InGaSb2 (112) [zincblende (110)] covered by RbDyO2 (0001) by r2SCAN+rVV10 with HSE06 band edges (remark: 4f levels left out) → valence offset (film less substrate) -0.318 eV, conduction offset (film less substrate) 4.33 eV
strontium titanate (100) covered by aluminum phosphide (110), fit 4 by r2SCAN+rVV10 with HSE06 band edges → valence offset (film less substrate) 2.58 eV, conduction offset (film less substrate) 1.51 eV
cobalt triantimonide (110) covered by silicon carbide (110) [F-43m] by r2SCAN+rVV10 with HSE06 band edges → valence offset (film less substrate) -1.78 eV, conduction offset (film less substrate) -0.352 eV
copper indium sulfide (110) covered by copper tantalum sulfide (110) by r2SCAN+rVV10 with HSE06 band edges → valence offset (film less substrate) -0.509 eV, conduction offset (film less substrate) 1.15 eV
tetragonal barium titanate (100) covered by zinc gallate (100) by r2SCAN+rVV10 with HSE06 band edges → valence offset (film less substrate) -1.74 eV, conduction offset (film less substrate) -0.601 eV
MgAl2C2 (0001) covered by zinc aluminate (111) by r2SCAN+rVV10 with HSE06 band edges → valence offset (film less substrate) -3.11 eV, conduction offset (film less substrate) 0.399 eV
CaGe2O5 (10-1) covered by triclinic HZO (110) [baddeleyite (110)] by r2SCAN+rVV10 with HSE06 band edges → valence offset (film less substrate) -0.548 eV, conduction offset (film less substrate) 0.150 eV
P21/c Pb2O3(100) on Pnma CaTiO3(001) by r2SCAN+rVV10 with HSE06 band edges → valence offset (film less substrate) 1.43 eV, conduction offset (film less substrate) -0.506 eV
strontium bismuth tantalate (100) covered by La4Ti3O12 (10-14) by r2SCAN+rVV10 with HSE06 band edges → valence offset (film less substrate) -0.0250 eV, conduction offset (film less substrate) 0.735 eV
hexagonal molybdenum ditelluride (0001) covered by potassium bromide (100) by r2SCAN+rVV10 with HSE06 band edges → valence offset (film less substrate) -1.63 eV, conduction offset (film less substrate) 2.67 eV
indium nitride (11-20) covered by copper indium sulfide (101) by r2SCAN+rVV10 with HSE06 band edges → valence offset (film less substrate) 0.814 eV, conduction offset (film less substrate) 1.32 eV
indium phosphide (100) covered by palladium(II) selenide (001) by r2SCAN+rVV10 with HSE06 band edges → valence offset (film less substrate) -0.0433 eV, conduction offset (film less substrate) -0.517 eV
germanium selenide (100) covered by BaAgP (10-12), fit 2 by r2SCAN+rVV10 with HSE06 band edges → valence offset (film less substrate) 0.718 eV, conduction offset (film less substrate) 0.121 eV
Pbca HfO2(010) on Ima2 Ca2Al2O5(010) by r2SCAN+rVV10 with HSE06 band edges → valence offset (film less substrate) -0.0941 eV, conduction offset (film less substrate) 0.627 eV
molybdenum diselenide (0001) covered by La4Ti3O12 (0001) by r2SCAN+rVV10 with HSE06 band edges → valence offset (film less substrate) -1.22 eV, conduction offset (film less substrate) 1.87 eV
aluminum antimonide (110) covered by silver gallium sulfide (101) by r2SCAN+rVV10 with HSE06 band edges → valence offset (film less substrate) -1.05 eV, conduction offset (film less substrate) -0.330 eV